Compound & Case & Theory & Remark & IAO-derived net atomic charge q(Si) in the ground state [e] \\
\hline
nitrided SiO$_2$ film on the Si(001) substrate & Si atom (bonded to 4 O at 1.60 to 1.61 Å; 4.0 Å into the amorphous SiO2 from the interface) in a stack & DFT-HSE06 & one small model of the interface & 1.84 \\